How well do first-principles methods describe SrI2·H2O (Pnma)?

Formation energy. Calculations give -1.562 eV/atom with r2SCAN+rVV10 and -1.541 eV/atom with r²SCAN. Measurements give -212.2 kcal/mol for SrI2(H2O)1, or -1.534 eV/atom (formation enthalpy, single crystal, 298 K) and -886.6 kJ/mol for SrI2(H2O)1, or -1.531 eV/atom (formation enthalpy).